* ZrCp(NMe2)3 adsorbed on bare In0.5Ga0.5As(110), intact molecule, surface coverage 0.51 nm^-2: r2SCAN+rVV10 (remark: the alloy is an ordered stand-in) shortest bond from adsorbate Zr to surface As 3.16 angstrom, shortest bond from adsorbate N to surface Ga 2.02 angstrom, largest Zr-N bond length change upon adsorption 0.332 angstrom, largest Zr-C bond length change upon adsorption -0.042 angstrom, largest C-N bond length change upon adsorption 0.027 angstrom